When K3NaW2O8 [P-3m1, No. 164] is calculated with GGA-PBEsol, the computed band gap is 4.79 eV.
When C4SiGe5 [Cm, No. 8] is calculated with HSE, the computed band gap is 0.00 eV.
When ZnAlGaSe4 [I-4, No. 82] is calculated with HSE06@PBE, the computed band gap is 2.88 eV.
When PbGe2Si5 [R3m, No. 160] is calculated with HSEsol, the computed band gap is 0.00 eV.
When Ru2PtAl3 [Cmmm, No. 65] is calculated with HISS+SOC, the computed band gap is 0.00 eV.
When Rb2ZrCl6 [R-3] (+3.6% biaxial strain in the (11-20) plane, other dimensions held) is calculated with HSE06+D3(BJ) (remark: doubtful: a control may not isolate what it is meant to, or may not be quite as described), the computed band gap is 4.92 eV.
We ran GGA-PBEsol on TaFe3Ni2 [Fmm2, No. 42] and found that its computed band gap is 0.00 eV.
We ran r2SCAN+rVV10 on MgZnO2 [P-4m2, No. 115] and found that its computed band gap is 2.48 eV. Experiment gives Mg0.5Zn0.5O (alloy) a band gap of 4.5 eV (film, metastable solid solution).
We ran r2SCANh on SnSi3 [Cm, No. 8] (+3% biaxial strain parallel to (001)) and found that its computed band gap is 0.78 eV.
When AlCu3 [Cmmm, No. 65] (at the lattice parameters of NiCu3) is calculated with rSCAN, the computed band gap is 0.00 eV.
We ran HSE on CaTlSbI4Br2 [C2] and found that its computed band gap is 2.86 eV.
When Ba3Cu2Cd2As4 [P-3m1] is calculated with r²SCAN, the computed band gap is 0.42 eV.